According to r2SCAN, Ta6PdSn [P3] (remark: doubtful: the average over energy may be far from the value at the Fermi level itself, and can even change the other way) has a DOS near EF (about ±0.4 eV) of 0.951 states/eV per atom. At the r2SCAN level, Fe14CoCd [Cmmm] (under biaxial strain of -1.2% in the (001) plane) shows a DOS near EF (about ±0.4 eV) of 0.626 states/eV per atom, a spin polarization near EF of -59.19 %, a maximum spin magnetic moment on a single atom of 2.771 Bohr magnetons and an average of the two in-plane principal stresses (tension taken as positive) of -4.134 GPa. At the r2SCAN level, Mn2Pt10AsP [I4/mmm] (spins alternating (101) planes) shows a DOS near EF (about ±0.4 eV) of 0.501 states/eV per atom, a maximum spin magnetic moment on a single atom of 4.329 Bohr magnetons and an energy difference ΔE with respect to the ferromagnetically initialised state of 68.88 meV per Mn atom. According to r2SCAN, KV2S2O [P4/mmm] (-0.8% biaxial strain in the (001) plane) has a DOS near EF (about ±0.4 eV) of 0.284 states/eV per atom, a maximum spin magnetic moment on a single atom of 1.677 Bohr magnetons, a strain energy per atom of 1.837 meV atom⁻¹ and an average of the two in-plane principal stresses (tension taken as positive) of -2.074 GPa. At the r2SCAN+rVV10 level, ZrTaSn2S8 [P2/m] (under biaxial strain of +2.4% in the (100) plane) shows a DOS near EF (about ±0.4 eV) of 0.205 states/eV per atom. At the TM level, C4N5O3 [P-1] (at 4.5 GPa) shows a DOS near EF (about ±0.4 eV) of 0.201 states/eV per atom. At the PBEsol level, TiPtS4 [I41md] shows a DOS near EF (about ±0.4 eV) of 0.514 states/eV per atom. At the HSE06 level, Pt7Co [I4/mmm] (lattice fixed to that of Rh7Co) shows a DOS near EF (about ±0.4 eV) of 0.726 states/eV per atom and a maximum spin magnetic moment on a single atom of 2.494 Bohr magnetons. At the PBEsol level, Co2Ni3Cu2Al7 [Amm2] (-3% biaxial strain in the (010) plane, other dimensions held) shows a DOS near EF (about ±0.4 eV) of 0.364 states/eV per atom, a strain energy per atom of 29.81 meV atom⁻¹ and an average of the two in-plane principal stresses (tension taken as positive) of -14.44 GPa. At the LDA level, Sn4S2OSe3Te2 [Pm] shows a DOS near EF (about ±0.4 eV) of 0.252 states/eV per atom. According to WC, RuRh2In3 [I4/mmm] (under biaxial strain of +1.5% in the (001) plane) has a DOS near EF (about ±0.4 eV) of 0.370 states/eV per atom. According to rMS-RPBEl, Ni7PtAl4 [Pm] has a DOS near EF (about ±0.4 eV) of 0.591 states/eV per atom. According to r2SCAN+D3(BJ), Sn5S2Se4Te4 [P3m1] has a DOS near EF (about ±0.4 eV) of 0.223 states/eV per atom. According to AM05, NbCo2Ag [P4/mmm] (P4/mmm ordered phase, 33% dissimilar pairs) has a DOS near EF (about ±0.4 eV) of 0.741 states/eV per atom. According to TM, Ni5Cu3In4 [P3m1] (P = 4 GPa) has a DOS near EF (about ±0.4 eV) of 0.547 states/eV per atom. At the mBEEF level, Ga2Al4N3As3 [Cm] (uniaxial strain ε = -2% along [010]) shows a DOS near EF (about ±0.4 eV) of 0.073 states/eV per atom.